## cyclo[CCHCH(O)CHCH]* + * → cyclo[CCHCHCHCH]* + O* over Pt(111)
optB88-vdW//rev-vdW-DF2 results
remark: not checked against measurements
energy of reaction with all species adsorbed separately: -0.08 eV

## Mo(110) surface with a 1/2 ML (2×1) oxygen overlayer in threefold sites, C atom (in C8H21N2Si; bonded to 2 H, N and C; one of 4 alike) of reacted SiH2(NEt2)2 (split into C8H21N2Si (on O) and H (on Mo)), adsorption density 0.55 nm⁻²
PBEsol ΔSCF on r2SCAN+rVV10 geometries results
remark: not checked against measurements; other products may be lower
core-level C 1s binding-energy shift (relative to C bonded to 2 H, N and C in gaseous SiH2(NEt2)2, after adding the adsorbate-free surface's work function): -0.46 eV

## substitutional defect Ru_Se in an unsupported 2H-MoSe2 sheet one monolayer thick
HSE06 results
remark: a charge is only barely stable; such values missed their lab check
(-/0) level relative to the valence band maximum: 1.83 eV
(-/0) level's depth below the conduction band minimum: 0.14 eV
(0/-1) transition level referenced to vacuum: -3.89 eV

## MgZn7Se8 (space group F-43m), silicon in an interstitial position (Si_i), alloy with an ordered atomic arrangement
DD-RSH-CAM results
nearest-neighbor Si-Se distance (charge state +2): 2.54 angstrom
nearest-neighbor Si-Zn distance (charge state 0): 2.29 angstrom
nearest-neighbor Si-Se distance (charge state -1): 2.27 angstrom
nearest-neighbor Si-Se distance (charge state -2): 2.29 angstrom

## Ru at the Σ17 (410)[001] symmetric tilt grain boundary in fcc Cu, number of solute atoms per unit GB area = 1.26 nm⁻²
PBEsol results
remark: the same calculation in r2SCAN missed its lab check
E_seg at the most stable site (reference: most stable site in bulk Cu, negative = bound): -0.21 eV

## a-HfO2 surface, no adsorbates, etch step ClF3(g) → ClF (near the surface, with no covalent bond to it) + F (on 1 Hf) + F (on 1 O) (ClF3 breaking its Cl-F bond), cell area 1.19 nm²
ωB97M-V//r2SCAN+rVV10 results
remark: not checked against measurements; one patch of a glass that a learned potential made
ΔE_rxn for the same dissociation from isolated reactants to the lowest-energy product located (not necessarily the bonding shown in the equation): -2.93 eV

## amorphous In-Zn oxide (In:Zn = 2:1), O atom (bonded to 3 In and 1 Zn; 3.67 Å from the defect) at interstitial H (charge +1; as a hydroxyl; nearest metals Zn at 2.4 Å, In at 2.8 Å, In at 2.8 Å, In at 2.9 Å and In at 3.2 Å)
LAK on r2SCAN geometries results
remark: such values missed their lab check; a learned potential made the glass
NQCC C_Q for ¹⁷O: 2.12 MHz

## molybdenum interstitial in amorphous Ta3N5, Fermi level in the centre of the gap
DD-PBE0 on r2SCAN geometries results
remark: not checked against measurements; a learned potential made the glass
most stable charge state: 6 e

## GaAl3P4 (space group P-43m), tin on the aluminum site (Sn_Al), alloy with an ordered atomic arrangement
DD-RSH-CAM + a hydrogenic model with r2SCAN's band mass results
remark: this method missed its lab check
(0/+) level relative to the valence band maximum: 2.31 eV
(0/+) level's depth below the conduction band minimum: 0.15 eV

## hafnium silicate (HfSiO4) (space group I41/amd), phosphorus on the oxygen site (P_O)
HSE06 results
nearest-neighbor P-O distance (charge state +7): 1.49 angstrom
P off-site displacement, q = +7: 1.46 angstrom

## cubic Y2O3 (space group Ia-3), Fe on Y's site, charge -2, spin 3/2, on the Y site with 6 O at a mean 2.28 Å, about C1 symmetry, nucleus: O with 4 Y at 2.22 to 2.29 Å, 3.72 Å from the atom with the most spin
r2SCAN on HSE06 geometries results
spin-up minus spin-down electron count in the atom's Voronoi cell: -0.039 electrons

## amorphous In-Ga-O with In:Ga = 1:5, Ga atom (bonded to 4 O; 3.68 Å from the defect) at interstitial H (charge -1; as H on metal; nearest metals Ga at 1.5 Å, In at 2.3 Å, Ga at 2.3 Å, Ga at 3.5 Å and Ga at 3.5 Å)
LAK on r2SCAN geometries results
remark: such values missed their lab check; a learned potential made the glass; usually not the lowest form at this charge; includes a lasting rearrangement of the glass
NQCC C_Q for Ga-71: 20.0 MHz

## (101) surface of α-cristobalite SiO2 with 4.9 Q³ silanols per nm², reaction O-BCl(OH)* + H2O → O-B(OH)2* + HCl (co-reactant's ligand exchange; following O-H* + BCl3 → O-BCl2* + HCl and then O-BCl2* + H2O → O-BCl(OH)* + HCl; the grafted B is bonded to one O of the surface), simulation cell of area 1.63 nm²
r2SCAN+rVV10 results
remark: not checked against measurements
E_ads before reaction (negative = bound): -0.75 eV
ΔE from infinitely separated reactants to infinitely separated products: -0.42 eV
relative energy of the adsorbed product state before desorption (separated reactants = 0): -0.91 eV
volatile by-product desorption energy: 0.48 eV

## diamond cubic silicon, boron–nickel complex (B_Si–Ni_i), charge 0, spin 1/2, about Cs symmetry, nucleus: Ni with 1 B at 2.10 Å and 7 Si at 2.44 to 2.77 Å, part of the defect and with the most spin
PBEsol on HSE06 geometries results
remark: transition-metal guests' couplings missed their lab check; another electronic state than HSE06's; much of the isotropic part may be the PAW potential's error; the orbital term is left out, and may be large
A_iso(⁶¹Ni): 5.67 MHz

## Si0.5Ge0.5(001)-2×1:H (termination intact outside the reaction site), band of the symmetric Ge-H stretch of GeH3 bonded to Si (2 modes per cell) at the reacting site after the step Ge2H6(g) → GeH3* + GeH3* (at the two atoms of one dimer (bare Si and bare Si)), simulation cell of 2.5 nm²
rev-vdW-DF2 results
remark: the product may have lower forms
⟨d⟩ of the stretching bonds: 1.543 angstrom

## the reaction HiPr-amd* → iPr-amd* + H* on Al/Cu-terminated η2-CuAl(001) (axes b < c < a), HiPr-amd: N,N'-diisopropylacetamidine, iPr-amd: N,N'-diisopropylacetamidinate
RPBE//rev-vdW-DF2 results
remark: not checked against measurements
energy of reaction with all species adsorbed separately: -0.63 eV